{"formula": "In2HfMg", "sg": "P4/mmm", "xc": "r2SCAN meta-GGA", "unscreened plasma frequency [eV]": 5.04, "square root of the mean-square Fermi velocity [×10⁵ m/s]": 7.99, "ρ0 × λ [×10⁻¹⁶ Ω m²]": 17.1, "lowest free-carrier plasma energy [eV]": 4.95, "largest intraband plasma frequency [eV]": 5.22, "product of resistivity and electron mean free path along the most favourable axis [×10⁻¹⁶ Ω m²]": 16.6}
{"formula": "Al7Pt4Y3", "sg": "C2/m", "xc": "r2SCAN meta-GGA", "unscreened plasma frequency [eV]": 3.65, "square root of the mean-square Fermi velocity [×10⁵ m/s]": 4.68, "ρ0 × λ [×10⁻¹⁶ Ω m²]": 18.4, "lowest free-carrier plasma energy [eV]": 2.34, "largest intraband plasma frequency [eV]": 4.92, "product of resistivity and electron mean free path along the most favourable axis [×10⁻¹⁶ Ω m²]": 10.5}
{"formula": "SnHoGe", "sg": "Cmcm", "xc": "r2SCAN meta-GGA", "unscreened plasma frequency [eV]": 5.38, "square root of the mean-square Fermi velocity [×10⁵ m/s]": 8.15, "ρ0 × λ [×10⁻¹⁶ Ω m²]": 15.0, "lowest free-carrier plasma energy [eV]": 3.52, "largest intraband plasma frequency [eV]": 6.69, "product of resistivity and electron mean free path along the most favourable axis [×10⁻¹⁶ Ω m²]": 10.2}
{"formula": "CoIr3", "sg": "Pmmm", "xc": "r2SCAN meta-GGA", "unscreened plasma frequency [eV]": 4.35, "square root of the mean-square Fermi velocity [×10⁵ m/s]": 3.44, "ρ0 × λ [×10⁻¹⁶ Ω m²]": 9.94, "lowest free-carrier plasma energy [eV]": 4.08, "largest intraband plasma frequency [eV]": 4.54, "product of resistivity and electron mean free path along the most favourable axis [×10⁻¹⁶ Ω m²]": 9.61}
{"formula": "Al2ZnMgSr", "sg": "Imm2", "xc": "r2SCAN meta-GGA", "unscreened plasma frequency [eV]": 5.13, "square root of the mean-square Fermi velocity [×10⁵ m/s]": 8.14, "ρ0 × λ [×10⁻¹⁶ Ω m²]": 15.4, "lowest free-carrier plasma energy [eV]": 4.87, "largest intraband plasma frequency [eV]": 5.59, "product of resistivity and electron mean free path along the most favourable axis [×10⁻¹⁶ Ω m²]": 13.8}
{"formula": "Hf2CaN3", "sg": "Immm", "xc": "r2SCAN meta-GGA", "unscreened plasma frequency [eV]": 3.09, "square root of the mean-square Fermi velocity [×10⁵ m/s]": 4.14, "ρ0 × λ [×10⁻¹⁶ Ω m²]": 24.5, "lowest free-carrier plasma energy [eV]": 2.54, "largest intraband plasma frequency [eV]": 3.89, "product of resistivity and electron mean free path along the most favourable axis [×10⁻¹⁶ Ω m²]": 15.4}
{"formula": "tungsten dioxydiiodide", "sg": "P4/mmm", "xc": "r2SCAN+rVV10", "unscreened plasma frequency [eV]": 1.42, "square root of the mean-square Fermi velocity [×10⁵ m/s]": 3.37, "ρ0 × λ [×10⁻¹⁶ Ω m²]": 97.6, "lowest free-carrier plasma energy [eV]": 0.49, "largest intraband plasma frequency [eV]": 1.70, "product of resistivity and electron mean free path along the most favourable axis [×10⁻¹⁶ Ω m²]": 71.6}
{"formula": "InPt2GdSi", "sg": "P4/nmm", "xc": "r2SCAN meta-GGA", "unscreened plasma frequency [eV]": 4.56, "square root of the mean-square Fermi velocity [×10⁵ m/s]": 5.21, "ρ0 × λ [×10⁻¹⁶ Ω m²]": 13.0, "lowest free-carrier plasma energy [eV]": 3.82, "largest intraband plasma frequency [eV]": 4.89, "product of resistivity and electron mean free path along the most favourable axis [×10⁻¹⁶ Ω m²]": 11.2}
{"formula": "Ag2SbCl8", "sg": "C2/m", "xc": "r2SCAN+rVV10", "unscreened plasma frequency [eV]": 1.44, "square root of the mean-square Fermi velocity [×10⁵ m/s]": 3.77, "ρ0 × λ [×10⁻¹⁶ Ω m²]": 89.6, "lowest free-carrier plasma energy [eV]": 0.08, "largest intraband plasma frequency [eV]": 2.48, "product of resistivity and electron mean free path along the most favourable axis [×10⁻¹⁶ Ω m²]": 30.1}
{"formula": "Nb2MnNi9", "sg": "P4/mmm", "xc": "r2SCAN meta-GGA", "unscreened plasma frequency [eV]": 2.07, "square root of the mean-square Fermi velocity [×10⁵ m/s]": 2.79, "ρ0 × λ [×10⁻¹⁶ Ω m²]": 43.4, "lowest free-carrier plasma energy [eV]": 1.51, "largest intraband plasma frequency [eV]": 2.30, "product of resistivity and electron mean free path along the most favourable axis [×10⁻¹⁶ Ω m²]": 33.9}
{"formula": "RhAgIO6", "sg": "P-31c", "xc": "r2SCAN meta-GGA", "unscreened plasma frequency [eV]": 0.92, "square root of the mean-square Fermi velocity [×10⁵ m/s]": 1.29, "ρ0 × λ [×10⁻¹⁶ Ω m²]": 82.2, "lowest free-carrier plasma energy [eV]": 0.80, "largest intraband plasma frequency [eV]": 1.11, "product of resistivity and electron mean free path along the most favourable axis [×10⁻¹⁶ Ω m²]": 58.9}
{"formula": "Ru5MoZr2B2", "sg": "P4/mbm", "xc": "r2SCAN meta-GGA", "unscreened plasma frequency [eV]": 2.54, "square root of the mean-square Fermi velocity [×10⁵ m/s]": 3.48, "ρ0 × λ [×10⁻¹⁶ Ω m²]": 29.8, "lowest free-carrier plasma energy [eV]": 2.22, "largest intraband plasma frequency [eV]": 3.08, "product of resistivity and electron mean free path along the most favourable axis [×10⁻¹⁶ Ω m²]": 20.2}
{"formula": "MoScB3", "sg": "Cmcm", "xc": "r2SCAN meta-GGA", "unscreened plasma frequency [eV]": 3.52, "square root of the mean-square Fermi velocity [×10⁵ m/s]": 5.18, "ρ0 × λ [×10⁻¹⁶ Ω m²]": 21.4, "lowest free-carrier plasma energy [eV]": 2.98, "largest intraband plasma frequency [eV]": 4.03, "product of resistivity and electron mean free path along the most favourable axis [×10⁻¹⁶ Ω m²]": 16.9}
{"formula": "In4AgPt2", "sg": "R-3m", "xc": "r2SCAN meta-GGA", "unscreened plasma frequency [eV]": 6.01, "square root of the mean-square Fermi velocity [×10⁵ m/s]": 8.82, "ρ0 × λ [×10⁻¹⁶ Ω m²]": 12.7, "lowest free-carrier plasma energy [eV]": 4.51, "largest intraband plasma frequency [eV]": 6.63, "product of resistivity and electron mean free path along the most favourable axis [×10⁻¹⁶ Ω m²]": 10.9}
{"formula": "La2FeRuSi2", "sg": "P-4m2", "xc": "r2SCAN meta-GGA", "unscreened plasma frequency [eV]": 2.12, "square root of the mean-square Fermi velocity [×10⁵ m/s]": 2.36, "ρ0 × λ [×10⁻¹⁶ Ω m²]": 28.1, "lowest free-carrier plasma energy [eV]": 1.91, "largest intraband plasma frequency [eV]": 2.48, "product of resistivity and electron mean free path along the most favourable axis [×10⁻¹⁶ Ω m²]": 22.5}
{"formula": "Sn4SbAs5", "sg": "I4/mmm", "xc": "r2SCAN meta-GGA", "unscreened plasma frequency [eV]": 7.98, "square root of the mean-square Fermi velocity [×10⁵ m/s]": 12.7, "ρ0 × λ [×10⁻¹⁶ Ω m²]": 10.3, "lowest free-carrier plasma energy [eV]": 7.87, "largest intraband plasma frequency [eV]": 8.19, "product of resistivity and electron mean free path along the most favourable axis [×10⁻¹⁶ Ω m²]": 10.1}
{"formula": "Pt4Mg8B", "sg": "Fd-3m", "xc": "r2SCAN meta-GGA", "unscreened plasma frequency [eV]": 3.13, "square root of the mean-square Fermi velocity [×10⁵ m/s]": 5.57, "ρ0 × λ [×10⁻¹⁶ Ω m²]": 29.2}
{"formula": "Mn3AlC2", "sg": "P63/mmc", "xc": "r2SCAN meta-GGA", "unscreened plasma frequency [eV]": 2.89, "square root of the mean-square Fermi velocity [×10⁵ m/s]": 4.39, "ρ0 × λ [×10⁻¹⁶ Ω m²]": 27.5, "lowest free-carrier plasma energy [eV]": 0.75, "largest intraband plasma frequency [eV]": 3.50, "product of resistivity and electron mean free path along the most favourable axis [×10⁻¹⁶ Ω m²]": 18.8}
{"formula": "InMgCa", "sg": "P4/nmm", "xc": "r2SCAN meta-GGA", "unscreened plasma frequency [eV]": 4.22, "square root of the mean-square Fermi velocity [×10⁵ m/s]": 6.06, "ρ0 × λ [×10⁻¹⁶ Ω m²]": 18.0, "lowest free-carrier plasma energy [eV]": 1.91, "largest intraband plasma frequency [eV]": 4.99, "product of resistivity and electron mean free path along the most favourable axis [×10⁻¹⁶ Ω m²]": 13.2}
{"formula": "Sr2PtBr", "sg": "P21/m", "xc": "r2SCAN+rVV10", "unscreened plasma frequency [eV]": 2.40, "square root of the mean-square Fermi velocity [×10⁵ m/s]": 4.22, "ρ0 × λ [×10⁻¹⁶ Ω m²]": 38.4, "lowest free-carrier plasma energy [eV]": 1.23, "largest intraband plasma frequency [eV]": 3.12, "product of resistivity and electron mean free path along the most favourable axis [×10⁻¹⁶ Ω m²]": 23.2}
{"formula": "Sn3CoY", "sg": "Cmmm", "xc": "r2SCAN meta-GGA", "unscreened plasma frequency [eV]": 2.66, "square root of the mean-square Fermi velocity [×10⁵ m/s]": 3.35, "ρ0 × λ [×10⁻¹⁶ Ω m²]": 25.3, "lowest free-carrier plasma energy [eV]": 2.04, "largest intraband plasma frequency [eV]": 3.22, "product of resistivity and electron mean free path along the most favourable axis [×10⁻¹⁶ Ω m²]": 17.4}
{"formula": "Zn8CuPt4", "sg": "Pmm2", "xc": "r2SCAN meta-GGA", "unscreened plasma frequency [eV]": 5.60, "square root of the mean-square Fermi velocity [×10⁵ m/s]": 8.66, "ρ0 × λ [×10⁻¹⁶ Ω m²]": 14.3, "lowest free-carrier plasma energy [eV]": 4.46, "largest intraband plasma frequency [eV]": 6.85, "product of resistivity and electron mean free path along the most favourable axis [×10⁻¹⁶ Ω m²]": 9.93}
{"formula": "Pu3Co", "sg": "Cmcm", "xc": "r2SCAN meta-GGA", "unscreened plasma frequency [eV]": 1.41, "square root of the mean-square Fermi velocity [×10⁵ m/s]": 1.07, "ρ0 × λ [×10⁻¹⁶ Ω m²]": 30.8, "lowest free-carrier plasma energy [eV]": 1.23, "largest intraband plasma frequency [eV]": 1.64, "product of resistivity and electron mean free path along the most favourable axis [×10⁻¹⁶ Ω m²]": 24.1}
{"formula": "Au4BaAs2", "sg": "C2/m", "xc": "r2SCAN+rVV10", "unscreened plasma frequency [eV]": 2.56, "square root of the mean-square Fermi velocity [×10⁵ m/s]": 5.11, "ρ0 × λ [×10⁻¹⁶ Ω m²]": 41.6, "lowest free-carrier plasma energy [eV]": 1.39, "largest intraband plasma frequency [eV]": 3.53, "product of resistivity and electron mean free path along the most favourable axis [×10⁻¹⁶ Ω m²]": 23.9}